Calculated properties

formula & space group & case & functional & remark & specific surface energy [J/m2] \\
\hline
cesium platinum phosphide CsPt$_{2}$P$_{2}$ & No. 12 & (11-2) surface & r2SCAN meta-GGA & - & 0.36 \\
scandium zirconium nitride Sc$_{4}$ZrN$_{5}$ & No. 139 & (112) surface & r2SCAN meta-GGA & - & 1.79 \\
scandium gallium antimonide Sc$_{5}$Ga$_{2}$Sb & No. 63 & (112) surface & r²SCAN+rVV10 & - & 1.43 \\
(331)-oriented 3C-AlN surface & - & - & r²SCAN+rVV10 & may be polar & 3.50 \\
F6K3Tb(111) surface & P21/c & - & r2SCAN meta-GGA & - & 0.37 \\
SrSCl & Immm & (010) surface & r²SCAN+U & - & 0.20 \\
(103)-oriented CuCdAuSiSe$_{4}$ surface & No. 82 & - & r2SCAN meta-GGA & - & 0.22 \\
hafnium nitride Hf$_{4}$N$_{5}$ & No. 87 & (130) surface & r2SCAN meta-GGA & - & 1.39 \\
(111)-oriented fcc Os surface & - & - & r2SCAN meta-GGA & - & 2.88 \\
(001)-oriented intermetallic TiNi$_{6}$Ga surface & No. 123 & no spin & DFT (PBEsol) & - & 2.31 \\
cesium yttrium zinc telluride CsYZnTe$_{3}$ & No. 63 & (011) surface & r2SCAN meta-GGA & - & 0.29 \\
hafnium aluminum carbide Hf$_{5}$Al$_{2}$C$_{3}$ & No. 166 & (10-11) surface & r2SCAN meta-GGA & - & 2.26 \\
scandium titanium nitride ScTi$_{2}$N$_{2}$ & No. 71 & (103) surface & r2SCAN meta-GGA & - & 1.60 \\
thorium germanide Th$_{2}$Ge & No. 140 & (332) surface & r2SCAN meta-GGA & - & 1.34 \\
(211)-oriented intermetallic NiAl$_{2}$ surface & No. 225 & no spin & r2SCAN meta-GGA & - & 1.48 \\
holmium vanadium oxide Ho$_{3}$VO$_{6}$ & No. 148 & (12-32) surface & r2SCAN meta-GGA & - & 1.53 \\